The (010) surface of La4NiN (Cmcm) (no spin) was studied in r2SCAN meta-GGA, where its E_vac − EF equals 2.23 eV.
Within DD-r²SCANH with spin-orbit coupling, BaCO₃ (barium carbonate) (R3m) is found to have a calculated E_gap of 8.56 eV.
Within the Bethe-Salpeter equation (on r²SCAN's bands), sulvanite-type copper tantalum sulfide (gap: HSE06) is found to have a lowest singlet exciton binding energy from the Bethe–Salpeter equation of 0.488 eV, a first bright exciton energy above S1 of 173 meV, a splitting between the lowest singlet and the first non-dark singlet of 51 meV and an exciton singlet–triplet splitting of 199.5 meV.
a (001)-oriented MgAu₃ surface (I4/mmm) was studied in r2SCAN meta-GGA, where its E_surf equals 1.14 J m-2.
Within r2SCAN meta-GGA, NpAu2Pb (Fm-3m) is found to have a magnetization M of 0.99 Bohr magnetons per atom.
Within PBEsol, SiC: 4H-SiC with 2 C and 1 O added, and 1 Si removed, in charge state −1, structure c3d0d8 is found to have a ΔE vs. initial structure of -0.10 eV.
Within r2SCAN meta-GGA, Hf₄CS (P-6m2) is found to have a density of 11.87 g/cm^3, an E_hull (compound itself excluded from the hull) of 31 meV per atom, a cohesion energy of 6.96 eV per atom and a total density of states (TDOS) at EF of 0.30 per eV per atom.
a (0001)-oriented LiIr₃ surface (P-6m2) (terminated at a different atomic plane) was studied in DFT (PBE), where its E_surf equals 1.52 J m-2.
Ag3Se4Cl (R3m) was studied in r²SCAN+rVV10, where its average volume per atom equals 26.6 Å3/atom.
KZnP (P6₃/mmc) was studied in HSE06 hybrid DFT, where its calculated minimum vertical gap between the valence and conduction bands equals 1.67 eV.
Within r2SCAN meta-GGA, Ac₃Mg₃Ni₂Ag (P-62m) is found to have a density of 7.11 g/cm^3, a cohesion energy of 3.30 eV per atom and a total density of states (TDOS) at EF of 0.646 per eV per atom.
Within r2SCAN meta-GGA, Ti₈C₅ (R-3m) is found to have a density of 4.58 g/cm^3, an E_hull (compound itself excluded from the hull) of 21 meV per atom, a cohesion energy of 6.66 eV per atom and a total density of states (TDOS) at EF of 0.34 per eV per atom.
Within r2SCAN meta-GGA, EuNi₂Si₂ (I4/mmm) is found to have a density of 6.95 g/cm^3, an E_hull (compound itself excluded from the hull) of -27 meV per atom, a cohesion energy of 4.85 eV per atom and a total density of states (TDOS) at EF of 0.87 per eV per atom.
CrIr₃ (Pm-3m) (spin-paired calculation) was studied in DFT (PBE), where its E_form equals -0.18 eV per atom.
Si: the Si(001) surface with 2 F and 1 Si added, structure ca9579 was studied in r2SCAN meta-GGA, where its ΔE vs. initial structure equals -3.84 eV.
Within r2SCAN meta-GGA, Nb₃NiSi₃ (C2/m) is found to have an E_hull (compound itself excluded from the hull) of 34 meV per atom and a total density of states (TDOS) at EF of 0.26 per eV per atom.